Calculated properties

At the PBE level, Ge2 N4 Si1 (R3m, No. 160) (remark: doubtful: it includes the strain energy of another functional's geometry) shows a heat of formation of -0.20 eV/atom. According to LDA, a nanosheet of Hf1 Se2 Sn1 Te2 (remark: doubtful) has a work function Φ of 5.68 eV. At the r2SCAN level, a neutral Hf-on-Zr antisite (next to 3 C and 3 N) in HfZr2CN2 (P3m1) (24-atom cell, from the pure elements) shows a formation enthalpy of -0.11 eV. According to PBEsol, Cd substituting for Ga (next to 8 Ga and 4 Ta) in ordered Ta0.5Nb0.5Ga3 (P4/mmm, No. 123) (1 in 24) has a substitution energy E_sub of 0.91 eV. According to rev-vdW-DF2, a sheet of ZrBr (R-3m) (1 layer) (remark: doubtful) has a work function Φ of 3.71 eV. At the PBE level, the (110) face of Cu1 Ni2 Zn1 (Fm-3m, No. 225) (4.0 Å film) shows a calculated energy band gap of 0.00 eV. At the LAK level, a neutral O vacancy (site 2 of 2) in GeHfO4 (P63mc) (36-atom cell, from the pure elements) (remark: doubtful: it includes the strain energy of another functional's geometry) shows a formation enthalpy of 4.08 eV. At the r2SCAN+rVV10 level, the (10-10) face of C2 Nb1 Ti1 (R-3m, No. 166) (5.4 Å film) shows a work function Φ of 4.12 eV. According to PBEsol, a film with its surfaces parallel to the (110) planes of gold (Au) (about 13 Å thick, with Ag for the outermost Au) has an average DOS within approximately ±0.2 eV of the Fermi level of 0.276 states/eV per atom. At the LDA level, the (110) face of Al1 Cu1 (P4/mmm, No. 123) (4.0 Å film) shows a work function Φ of 4.49 eV. According to PBE, Sn substituting for Ti in a sheet of Ti2Cl3Br3 (1 in 8) has a unit-cell parameter a of 6.508 Å, a z_max − z_min of the atomic positions of 3.096 Å, an average distance from the dopant site to its 6 nearest neighbors of 2.858 Å and a change in the in-plane area per atom of 4.953 %. At the rev-vdW-DF2 level, P substituting for Se in ordered AlTe0.5Se0.5 (P6_3mc, No. 186) (1 in 8) (remark: doubtful: the moment doesn't fit the electron count, so bands are partly filled on this k-mesh) shows a calculated widest gap in the density of states around E_F of 0.490 eV and a calculated occupied-unoccupied gap of 0.000 eV.